Calculated properties

crystal, space group, system, method, remark, result, lab value
Nb9NiPt17, Imm2, -, DFT-PBEsol, -, density of states within about 0.4 eV of the Fermi level 0.565 states/eV per atom, -
SrAg3Ga9, P-1, "neutral V_Ga (site 5 of 5), 26 atoms per supercell", DFT-r2SCAN, -, density of states within about 0.4 eV of the Fermi level 0.316 states/eV per atom, -
Ta2Co6B, Fm-3m, -, r²SCAN+rVV10, "doubtful: the average over energy may be far from the value at the Fermi level itself, and can even change the other way", spin polarisation near the Fermi level -33.33 %, -
(100)-oriented SrZnSb2 surface, I4/mmm, t_film = 4.4 Å, DFT-r2SCAN, -, surface energy 0.46 J/m², -
RbNaO, P4/nmm, "neutral V_Na, 24 atoms per supercell", mBEEF, -, theoretical widest gap near the Fermi level 3.102 eV; theoretical gap between filled and empty levels 0.000 eV, -
Mn4N3, I4/mmm, "Cr substituting for Mn (5-fold site), 1 in 20", PET-OMat-S (machine-learned potential), -, substitution energy -0.13 eV, -
Fe2NiAl3, P4/mmm, -, AM05, -, density of states within about 0.4 eV of the Fermi level 0.811 states/eV per atom; spin polarisation near the Fermi level -36.81 %; largest spin moment on one atom 0.481 μB, -
tetragonal rutile tin dioxide, -, "Mn_Sn, 1/8 substitution", DFT-HSE06, -, theoretical widest gap near the Fermi level 2.464 eV; theoretical gap between filled and empty levels 2.464 eV; net spin moment of the cell 3 μB; largest spin moment on one atom 3.021 μB, SnO2 (P42/mnm): band gap = 3.6 eV (n-type)
Sr2Rh3Sb4, Fmmm, -, vdW-DF3-opt2, -, theoretical band gap 0.00 eV, -
Cu2InSeS2, Cc, "Sb_Se, 1/6 substitution", BEEF-vdW, -, density of states within about 0.4 eV of the Fermi level 0.450 states/eV per atom, -
Mg4Pt2Ag5Pd, Cm, -, MACE-MPA-0 (machine-learned potential), -, bulk modulus 85 GPa, -
Y8C4Bi, C2/m, "neutral V_Y (site 4 of 4), 26-atom simulation cell, with respect to the elemental phases", DFT-HSE06, doubtful: it includes the strain energy of another functional's geometry, formation energy 3.02 eV, -
Ni8ZnSi2, Immm, "(010) surface, 9.3 Å film", DFT-HSE06, -, work function 4.81 eV, -
Mg2Rh, Cmcm, -, DFT-PBEsol, -, bulk modulus 90 GPa, -
W2MoVTe8, Imm2, "neutral Te_i, 24-atom simulation cell, with respect to the elemental phases", rVV10, -, formation energy 2.76 eV, -
Mg2Pd2In3, C2/m, -, DFT-PBEsol, -, density of states within about 0.2 eV of the Fermi level 0.277 states/eV per atom; shear modulus (Hill average) 31.23 GPa; Young's modulus (Hill average) 82.73 GPa; Poisson's ratio (Hill average) 0.325; longitudinal speed of sound in a polycrystal 4.087 km/s; transverse speed of sound in a polycrystal 2.083 km/s, -